DFT (r2SCAN) gives In on Zn's site in wurtzite ZnO (P63mc) (charge +1) an on-site force constant of In (softest direction) of 17.0 eV/Å², an on-site force constant of In (intermediate direction) of 19.8 eV/Å² and an on-site force constant of In (stiffest direction) of 19.8 eV/Å².